Computed values

## Fr₂LiPS₄ (Fddd)
r²SCAN+rVV10 results
energy above hull: 0.0 meV/atom
density: 4.18 g/cm³
formation energy with spin-orbit coupling: -1.162 eV/atom

## LiNbO3-type PbZnO₃
r²SCAN results
mean electron mass: 0.19 m_e

## La₆TeO₁₂ (R3̄)
r²SCAN results
bulk modulus: 129 GPa

## YAg₂SnCl₈ (P2/m)
r²SCAN+rVV10 results
reflectance (450 nm): 11 %
reflectance (550 nm): 9 %
reflectance (633 nm): 8 %
reflectance (650 nm): 7 %

## Ti8Al4CN3 (P-3m1)
r²SCAN results
volume: 13.3 Å³/atom

## CaAsO3 (Cmcm)
r²SCAN results
electrons per atom (filled shells, As 4s): 1.0
band centre from the Fermi level (filled shells, As 4s): -8.83 eV
electrons per atom (filled shells, As 4p): 1.5
band centre from the Fermi level (filled shells, As 4p): -6.00 eV
electrons per atom (filled shells, O 2p): 5.1
band centre from the Fermi level (filled shells, O 2p): -4.36 eV

## Tl₂Mn(H₂P₂O₇)₂·2H₂O (P1̄)
r²SCAN+U shifted to the HSE06 gap results
onset of direct absorption at 1 per μm: 5.30 eV
calculated onset above band gap: 0.26 eV
onset of direct absorption at 10 per μm: 6.83 eV
direct absorption at 589 nm: 0.00 per μm
efficiency of an ideal solar cell 0.5 μm thick by direct absorption: 0.0 %

## Tl₉NpTe₆ (I4/m)
r²SCAN+rVV10 results
sizes of spin moments (with spin-orbit coupling, Np): 3.70 μB
net spin moment (with spin-orbit coupling): 3.87 μB per formula unit